Within r2SCAN meta-GGA, triclinic Sc23ReSe24S24 (space group P1, no. 1) (remark: the magnetic order is undecided) is found to have a largest atomic moment of 1.25 μB, a magnetisation of 0.02 T and a lead of parallel spins over the best other order of 0.0 meV per magnetic atom.
Within r2SCAN+rVV10, the (0001) surface of Mg3Nb6O11 (space group P-3m1) is found to have a work function of 3.28 eV.
V(Pb)⁰ in monoclinic Sr3Pb2MgO8 (space group Pm, no. 6) (Pb-rich) was studied in r2SCAN meta-GGA, where its formation energy equals 6.46 eV.
Within r2SCAN, against HSE06's band edges, Ti(Hf) in monoclinic ordered Hf0.5Zr0.5O2 (space group P21/c, no. 14) is found to have a defect's donor level, below the conduction-band bottom of 4.77 eV, a defect's acceptor level, above the valence-band top of 3.82 eV and a defect's deepest level, from the nearer band edge of 1.55 eV.
orthorhombic LaCu5In(010) (space group Pnnm, no. 58) was studied in r2SCAN meta-GGA, where its surface energy equals 1.31 J/m2.
trigonal silver aluminium sulfide (space group P3m1, no. 156) was studied in r2SCAN meta-GGA, where its formation energy equals -0.84 eV/atom.
Within HSE06 hybrid DFT, rhombohedral magnesium zirconate (space group R32, no. 155) is found to have a theoretical band gap of 5.87 eV.
Interstitial Se in Cd2Ge2AsP3 (space group C2) was studied in the study of a defect (r2SCAN, against HSE06's band edges), where its defect's formation energy in mid-gap, under the growth that favours it equals 2.87 eV and its interstitial's formation energy in mid-gap, from its element equals 1.75 eV.
Within r2SCAN meta-GGA, Cs2HfW3O12 (space group R-3m) is found to have a formation energy of -2.64 eV/atom.
Within r2SCAN+U, a neutral W vacancy in LiWMoO3(PO4)2 (space group Cm) (W-rich) is found to have a formation energy of 11.36 eV.
Within r2SCAN meta-GGA, Nb7B4C4 (space group Immm) is found to have a density of 7.51 g/cm³, an energy above competing phases of -6 meV/atom, a cohesive energy of 7.44 eV/atom and a states at Fermi level of 0.19 per eV per atom.
Within HSE06 hybrid DFT, rhombohedral TlErTe2 (space group R-3m, no. 166) (remark: 4f levels left out) is found to have a theoretical least direct gap of 2.01 eV and a theoretical band gap with spin-orbit coupling of 0.83 eV.
Within r2SCAN+rVV10, BaCu2Se3 (space group P21/m) is found to have a shear modulus of 21 GPa and a Young's modulus of 54 GPa.
orthorhombic BaZn2O3 (space group Immm, no. 71) was studied in HSE06 hybrid DFT, where its theoretical least direct gap equals 3.69 eV.
monoclinic RbHf5Te8(20-1) (space group C2/m, no. 12) was studied in r2SCAN meta-GGA, where its surface energy equals 0.20 J/m2.
Within r2SCAN meta-GGA, orthorhombic Ti4GeN2 (space group Cmcm, no. 63) is found to have a bulk modulus of 201 GPa.